Calculated properties

compound & case & method & remark & result \\
\hline
non-crystalline Si$_3$N$_4$ with 4.3 surface NH$_2$ and 4.3 surface NH per square nanometer & reaction [C2H3O2]* + Ru(acac)3 → acac* + [C2H3O2]Ru(acac)2 (Ru(acac)3 = tris(acetylacetonato)ruthenium) at a full inhibitor layer of acetic acid (bound by AcOH + NH2* → C2H3O2* + NH3; 4.3 per nm²), in-plane cell area 1.16 nm² & optB88-vdW//r2SCAN+rVV10 & not checked against measurements; from a constrained structure, not a true saddle; its edge-sharing tetrahedra may be unusually reactive; one patch of a glass that a learned potential made; the slab has a lower form & E$_{TS}$ − E(separated reactants) 2.86 eV \\
amorphous SiO2 with 4.1 OH per nm² & reaction Mo(cht)(CO)3 → Mo(cht)(CO)2* + CO (Mo(cht)(CO)3 = tricarbonyl(cycloheptatriene)molybdenum) at a full inhibitor layer of bis(dimethylamino)dimethylsilane (bound by SiMe2(NMe2)2 + H* → SiC4H12N* + C2H7N; 2.1 per nm²), less one molecule per cell,, 1.45 nm² cell & ωB97M-V//r2SCAN+rVV10 & not checked against measurements; a lower path may exist; an unconfirmed saddle; one patch of a glass that a learned potential made; the reference layer relaxed to a lower form; the slab has a lower form & E$_{TS}$ − E(separated reactants) 0.62 eV; surface reaction barrier starting from the adsorbed state 1.51 eV; E$_{TS}$(inhibited) − E$_{TS}$(uninhibited), each at its best site 0.27 eV \\
clean W(110) & reaction [C3H7O]* + Hf(NMe2)4 → NMe2* + [C3H7O]Hf(NMe2)3 (Hf(NMe2)4 = tetrakis(dimethylamido)hafnium) at a full inhibitor layer of isopropanol (bound by iPrOH → C3H7O* + ½ H2; 4.0 per nm²), less one molecule per cell,, in-plane cell area 1.48 nm² & rev-vdW-DF2//r2SCAN+rVV10 & not checked against measurements; from a constrained structure, not a true saddle & E$_{TS}$ − E(separated reactants) 0.93 eV; surface reaction barrier starting from the adsorbed state 1.53 eV \\
amorphous HfO$_2$ with 6.7×10¹⁴ OH/cm² & reaction Ru(tmm)(CO)3 → Ru(tmm)(CO)2* + CO (Ru(tmm)(CO)3 = tricarbonyl(trimethylenemethane)ruthenium) at a full inhibitor layer of trimethoxy(propyl)silane (bound by Si(nPr)(OMe)3 + H* → SiC5H13O2* + CH4O; 2.5 per nm²), in-plane cell area 1.19 nm² & rev-vdW-DF2//r2SCAN+rVV10 & not checked against measurements; from a constrained structure, not a true saddle; one patch of a glass that a learned potential made & E$_{TS}$ − E(separated reactants) 4.78 eV; surface reaction barrier starting from the adsorbed state 5.21 eV; E$_{TS}$(inhibited) − E$_{TS}$(uninhibited), each at its best site 3.88 eV \\
clean Ru(0001) & reaction [C4H9S]* + CoCp(CO)2 → C5H5* + [C4H9S]Co(CO)2 (CoCp(CO)2 = dicarbonyl(cyclopentadienyl)cobalt) at a full inhibitor layer of butanethiol (bound by BuSH → C4H9S* + ½ H2; 5.7 per nm²), in-plane cell area 1.57 nm² & r2SCAN+rVV10 & not checked against measurements; a higher saddle may lie on the way; an inhibitor lifts off the surface, over an unknown barrier; from a constrained structure, not a true saddle; includes a rearrangement of the surface; other bonds change too; the products lie above the transition state; the top may be a constrained point on the way into the layer & E$_{TS}$ − E(separated reactants) 1.98 eV \\